| Formula | Symmetry | Case | Method | Remark | Result |
|---|---|---|---|---|---|
| ordinary Zr-O bond near the o-phase Hf0.5Zr0.5O2(100)/a-SiO2 interface | - | 0.6 Å into the orthorhombic Hf0.5Zr0.5O2 from interface 1, total charge 0, reaction: Zr-O + H2O → Zr-OH + H-O | hybrid DFT (HSE06) | one path at one site in one model; a route with other bond changes is lower; not checked against measurements | forward reaction barrier 0.27 eV; reverse energy barrier 0.68 eV |
| rutile SnO2 | P42/mnm | Cd on Sn's site, net spin 2 μB at charge 0 and 1 μB at charge -1 | hybrid DFT (HSE06) | - | total mass-weighted distortion ΔQ (0/-1) 1.31 amu^½ Å; maximum atomic displacement between charge states 0 and -1 0.07 Å |